Simulation summary

Formula, Symmetry, Case, Functional, Remark, Result, experiment
hexagonal Os, "P6₃/mmc, hexagonal", "free-standing 1.19 nm thick (10-10) film, 10 atomic layers, both surfaces Os-terminated and cleaved 0.79 Å above the next layer, T = 300 K, transport along [12̄10]", PBEsol on rescaled r2SCAN geometries, not checked against measurements; functionals differ widely on its moments, conductance per unit width in the ballistic limit 19.8 G₀/nm; specific ballistic conductance G_b/A 1.30 ×10¹⁵ S/m²; Sharvin conductance per unit area relative to the bulk value 1.09; conductivity relative to bulk at the same constant relaxation time 0.815, -
the gas-phase dissociative ionization e⁻ + SbH(NHMe)2 → SbH(NHMe)⁺ + NHMe + 2 e⁻, -, -, PBE0-D3(BJ)//ωB97X-D3(BJ), not checked against measurements, thermochemical reaction threshold ΔE(0 K) 9.30 eV, -
a-Al₂O₃ slab with 7.2 surface OH per nm², -, "reaction [C2H5O]* + Mo(NtBu)2(NMe2)2 → NMe2* + [C2H5O]Mo(NtBu)2(NMe2) (Mo(NtBu)2(NMe2)2 = bis(tert-butylimido)bis(dimethylamido)molybdenum) at a full inhibitor layer of ethanol (bound by EtOH + OH* → C2H5O* + H2O; 5.4 per nm²), less one molecule per cell,, 1.11 nm² surface unit cell", HSE06-D3(BJ)//r2SCAN+rVV10, "not checked against measurements; from a constrained structure, not a true saddle; one patch of a glass that a learned potential made; the constraint may raise the top; the slab has a lower form", "transition-state level, with the zero of energy at the separated reactants 0.92 eV", -
reaction of the OH⁻ anion with GeF₃–SiH₃ (model compound for SiGe) that cleaves the Ge–Si linkage in water, -, "plus 3 explicit H2O, etchant conc. 1 M, proceeding associatively", DLPNO-CCSD(T)/CBS//B3LYP-D4 plus ωB97M-V/SMD solvation, this method missed its lab check, "G(reactant complex) − G(separated reactants) at 25 °C 34.5 kJ/mol; relative Gibbs energy of the intermediate adduct (25 °C, separated reactants taken as zero) -61.7 kJ/mol; Gibbs energy of the second transition state relative to the separated reactants (Ge-O forms, Ge-Si breaks and H transfer, 25 °C) 106.1 kJ/mol; ΔG_PC relative to isolated reactants (T = 25 °C) -88.6 kJ/mol", -
gas-phase reaction Ti(OEt)4 + HF → TiF(OEt)3 + EtOH, -, -, transition-state theory on ωB97M-V//PBE0-D3(BJ), not checked against measurements; the reactants first form a complex; the barrier from the reactants' complex may be much higher, log10 k_eff (s⁻¹) per molecule at 100 Pa co-reactant pressure and 200 °C 4.9; log10 k_eff (s⁻¹) per molecule at 100 Pa co-reactant pressure and 300 °C 4.4; log10 k_eff (s⁻¹) per molecule at 100 Pa co-reactant pressure and 400 °C 4.1, -
monoclinic HfO2, P21/c, "F on O's site next to Sn on Hf's site, charge +1, on the O site with 3 Hf at 2.04 to 2.14 Å, atom: Hf with 6 O at 2.03 to 2.23 Å and 1 F at 2.16 Å, 2.2 Å from the defect", r2SCAN, -, net Bader charge on Hf in the ground state 2.67 e; defect-induced change in the Bader charge on hafnium 0.02 e, -
reaction AlCpCl2* → AlCl2* + (Cp)* on Al-terminated RuAl(100), -, -, rev-vdW-DF2, "the saddle has no imaginary mode on a rigid slab; close to its periodic image, so may depend on the cell's size; the saddle is mainly another motion than the bond's breaking", aluminum-carbon distance in the activated complex (bond being broken) 3.03 Å; net charge on the adsorbate at the saddle point (Bader partitioning) -2.02 e; ZPE(TS) − ZPE(reactant state) -0.07 eV, -
amorphous InGaZnO4 (cooled at 3 K/ps), -, "O atom (bonded to 1 In, 1 Ga and 1 Zn; 2.62 Å from the defect) at an O vacancy (charge +2; the missing O was bonded to 3 In; nearest metals In at 2.3 Å, In at 2.6 Å, In at 2.7 Å, Ga at 2.8 Å and Ga at 3.1 Å)", LAK on r2SCAN geometries, such values missed their lab check; a learned potential made the glass, C_Q (e²qQ/h) of ¹⁷O 4.26 MHz, -
the reaction NBN* → BN* + N* on Ru(10-15), -, -, RPBE//rev-vdW-DF2, "the barrier may be too low, as DFT didn't follow the whole path", activation energy from the adsorbed reactant 1.06 eV, -
oxygen vacancy in amorphous gallium–zinc oxide (Ga:Zn atomic ratio 1:5), -, "simulation cell of 150 atoms, sample ID 2", DD-PBE0, a learned potential made the glass; not checked against measurements; corrected for the glass's own relaxation, "thermodynamic (+2/0) level measured downwards from the conduction band minimum, with the site optimized separately for each charge state 0.61 eV", -
ZrO₂ (polar orthorhombic Pca2₁) doped with Al on 6.25% of the cation sublattice and charge-balanced by vacancies on 1.56% of O sites, -, "epitaxially strained to the (111) plane of the polar phase at -1% biaxial strain, in its own lowest-energy orientation, single Zr₃₀Al₂O₆₃ SQS", HSE06 on r2SCAN+rVV10 geometries, not checked against measurements; the polar phase is strongly distorted; the best-oriented polar phase is strongly distorted, energy relative to the polar orthorhombic Pca2_1 film 0.0 meV per formula unit, -
"Kr–W pair (neutral atoms, isolated)", -, "lowest electronic state found, relative to the separated-atom limit", scalar-relativistic PBE0, not checked against measurements, pair potential V(r) at r = 0.35 Å 9066.7 eV; pair potential V(r) at r = 0.4 Å 6206.8 eV; pair potential V(r) at r = 0.45 Å 4381.3 eV; pair potential V(r) at r = 0.5 Å 3136.2 eV; pair potential V(r) at r = 0.6 Å 1642.3 eV; pair potential V(r) at r = 0.7 Å 925.1 eV, -
reaction Mo(acac)3(g) + 15/4 CH3OH(g) → Mo(s) + 39/4 CO(g) + 9 CH4(g), -, acac: acetylacetonate, optB88-vdW//rev-vdW-DF2, "this method missed its lab check, putting depositions too far uphill", "electronic reaction energy ΔE_r 6.50 eV; free energy change of the reaction at 200 °C, 1 bar of each gas -4.58 eV; free energy change of the reaction at 300 °C, 1 bar of each gas -6.62 eV; free energy change of the reaction at 400 °C, 1 bar of each gas -8.63 eV", -
monolayer WSe2 on a polar monolayer of α-In2Se3-type Ga2Se3, -, "2×2 on √3×√3 cells, rotated by 30°, the polar layer strained to fit, the polar layer's dipole away from WSe2, which lies on its sixfold side", optB86b-vdW, not checked against measurements, valence band offset (VBO) of WSe₂ measured upward from the polar layer's valence band edge 0.776 eV; valence band maximum of WSe₂ relative to the vacuum level below the polar layer -4.293 eV; conduction band edge difference (WSe₂ minus polar layer) 1.345 eV; WSe₂ CB edge vs. vacuum below the polar layer -2.653 eV, -
"N–Ni pair (neutral atoms, isolated)", -, "lowest electronic state found, relative to the separated-atom limit", scalar-relativistic r2SCAN, not checked against measurements, pair potential V(r) at r = 0.125 Å 9501.8 eV; pair potential V(r) at r = 0.15 Å 6876.2 eV; pair potential V(r) at r = 0.2 Å 3897.3 eV; pair potential V(r) at r = 0.25 Å 2401.7 eV; pair potential V(r) at r = 0.3 Å 1587.7 eV; pair potential V(r) at r = 0.35 Å 1105.2 eV, -
hexagonal Ti₃SiC₂, "P6₃/mmc, hexagonal", "W diffusion by exchange with a vacancy, occupying the Si lattice site, associated with a missing Si atom", PBEsol on r2SCAN geometries, the same calculation in r2SCAN missed its lab check; diffusion in real samples may be far faster, activation energy for diffusion including the vacancy formation energy relative to bulk silicon 3.45 eV, -
saddle point for the gas-phase SiH₂Cl₂ + HI → SiHCl₂I + H₂ protonolysis reaction, -, on the singlet potential energy surface, ωB97X-D3(BJ), -, interatomic distance R(Si-H) of the cleaving bond 1.68 Å; order of the breaking silicon-hydrogen bond from Mayer analysis 0.42; interatomic distance R(H-I) of the cleaving bond 2.06 Å; order of the breaking hydrogen-iodine bond from Mayer analysis 0.27; r(Si–I) for the bond being formed 2.83 Å; Mayer bond order of the incipient Si···I bond 0.65, -
amorphous phase of In-Ga-Zn-O with 2:2:1 cation stoichiometry, -, "Ga atom (neighbours O at 1.88, 1.88, 1.95, 1.99 and 2.02 Å; nearest metal Ga at 3.03 Å), undefected host, quenched structure no. 7", HSE06 ΔSCF on r2SCAN geometries, not checked against measurements; a learned potential made the glass, Ga 2p binding energy relative to the average for gallium in the defect-free film -0.20 eV, -
"model SiOCH: methylated a-SiO₂, 2.8 Si-CH₃ nm⁻², 1.4 OH nm⁻²", -, "reaction [C2H3O2]* + Ru(EtCp)2 → EtCp* + [C2H3O2]Ru(EtCp) (Ru(EtCp)2 = bis(ethylcyclopentadienyl)ruthenium) at a full inhibitor layer of acetic acid (bound by AcOH + OH* → C2H3O2* + H2O; 0.7 per nm²), A = 1.45 nm², P = 10 Pa", transition-state theory on ωB97M-V//r2SCAN+rVV10, "not checked against measurements; a higher saddle may lie on the way; from a constrained structure, not a true saddle; one patch of a glass that a learned potential made; the slab may have a lower form; with estimated vibrations", log10 of the rate constant from the adsorbed state in s⁻¹ at 250 °C -18.1, -
"wurtzite AlN alloyed with Sr and Sn at 8.33% and 8.33% of the cation sites, respectively", -, "σ = 0, monodomain, single SQS configuration, Al₄₀Sr₄Sn₄N₄₈", PBEsol, not checked against measurements, stiffness tensor element c11 302 GPa; stiffness tensor element c12 123 GPa; stiffness tensor element c13 105 GPa; stiffness tensor element c33 292 GPa; stiffness tensor element c44 87 GPa, -
"bare Ge(100), with buckled dimers (p(2×2))", -, "Hf atom (in C9H24HfN3; bonded to 3 N, and to 2 Ge of the surface) of the adsorbed product of the step Hf(NEtMe)4 → Hf(NEtMe)3* + NEtMe*, coverage 0.78 per nm²", HSE06 ΔSCF on r2SCAN+rVV10 geometries, "its lab check passed, but had no case like this; its calibration, in a metal, may not carry over; the product may have lower forms; less sure, as electrons probably drifted into a level that the hole pulls down; less sure for a transition metal in a compound", "E_B(Hf 4f7/2) (adsorbate-free surface E_vac = 0, calibrated to one experimental line) 20.70 eV", -
the gas-phase ligand exchange Ni(CH2CHCH2)Cp + AlH3 → NiHCp + AlH2(CH2CHCH2), -, -, r2SCAN-D4//ωB97X-D3(BJ), not checked against measurements, ΔH_r(T = 298 K) 103.9 kJ/mol, -
zinc-blende Si₀.₅Ge₀.₅, -, "Co interstitial migration, an ordered alloy, path: the lowest for long-range travel, charge +1", r2SCAN, not checked against measurements, barrier height for migration 0.71 eV, -
gas-phase reaction GaMe2Ph → GaMe2 + Ph, -, -, ωB97M-V//PBE0-D3(BJ), not checked against measurements, bond dissociation energy at 298 K (as an enthalpy) 365.8 kJ/mol; ΔG_r at 298 K and 1 bar 313 kJ/mol; ΔG_r at 500 K and 1 bar 275 kJ/mol; ΔG_r at 700 K and 1 bar 237 kJ/mol, -
reaction of adsorbed TiI with adsorbed H to give adsorbed Ti and adsorbed HI on the Al-terminated (110) surface of Al₃Ti, -, -, harmonic transition-state theory on rev-vdW-DF2, this method missed its lab check on barriers, "log10(k_rev/s⁻¹) at 300 °C, per site at unit coverages 12.3", -
N substituting for O in a TiN(001)/monoclinic ZrO₂(010)/TiN(001) stack carrying 5.5 extra O atoms per nm², -, "0.7 Å from the terminating plane of the electrode at interface 1, local bonding 1 Ti + 2 Zr, density per area 9.2×10¹³ cm⁻²", LAK, one site in one model; the defect moves or rebonds away from this site; includes another atom's leaving its site, defect-induced gain in Bader electrons of the electrode 0.11; nitrogen Bader charge -1.00 e, -
"Ru–In pair (neutral atoms, isolated)", -, "lowest electronic state found, relative to the separated-atom limit", scalar-relativistic ωB97M-V, not checked against measurements, pair potential V(r) at r = 1.4 Å 42.94 eV; pair potential V(r) at r = 1.5 Å 27.78 eV; pair potential V(r) at r = 1.6 Å 17.67 eV; pair potential V(r) at r = 1.8 Å 6.139 eV; pair potential V(r) at r = 2 Å 1.213 eV; pair potential V(r) at r = 2.2 Å -0.819 eV, -
"AlN(10-10), with one NH2 on each top Al and one H on each top N", -, "reaction N-H* + N-AlCl2* → (N)2AlCl* + HCl (later ligand exchange; following N-H* + AlCl3 → N-AlCl2* + HCl; the grafted Al is bonded to one N and two NH2 of the surface), 0.93 nm² cell", RPBE//r2SCAN+rVV10, not checked against measurements, reaction energy to the separated products at the best site found 1.83 eV, -
Si-I, -, "point defect Ir(Si), lowest-energy structure taken separately for each charge", HSE06, -, donor level (0/+) above E_v 0.61 eV; pressure coefficient of the (+1/0) transition level relative to the valence band maximum -2 meV/GPa; pressure coefficient of E_C − ε(+1/0) -16 meV/GPa, "Si (Fd-3m): defect level below the conduction band 0.62 eV (for Ir, donor, substitutional, DLTS)"
tetragonal PbTiO₃, -, point defect Ru(Pb), HSE06, a further charge may be stable, highest stable charge q 4 e; lowest thermodynamically stable charge state -2 e, -
La-doped monoclinic HfO₂ (P21/c) with La on 18.8% of cation sites and charge-compensating vacancies on 4.69% of O sites, -, "fully relaxed Hf₂₆La₆O₆₁ supercell, one special quasi-random structure", LDA, not checked against measurements, average high-frequency dielectric constant ε_∞ 4.87, -
cubic Cu₄Al intermetallic, "P2₁3, cubic", r2SCAN lattice parameters and atomic positions, PBEsol + Boltzmann transport with a constant mean free path, not checked against measurements, "transverse ordinary magnetoresistance Δρ/ρ_0 (three-axis mean, B × mean free path = 100 T·nm) 2.5 %; transverse ordinary magnetoresistance Δρ/ρ_0 (three-axis mean, B × mean free path = 1000 T·nm) 53 %; orbital magnetoresistance with field parallel to current (average of three axes, B times mean free path = 100 T nm) 1.1 %; orbital magnetoresistance with field parallel to current (average of three axes, B times mean free path = 1000 T nm) 18 %", -